monoclinic Hg3Se2Te3Zn2 [No. 8], (010) slab, 6.5 Å thick layer / HSE06 hybrid DFT / VBM depth below vacuum 5.62 eV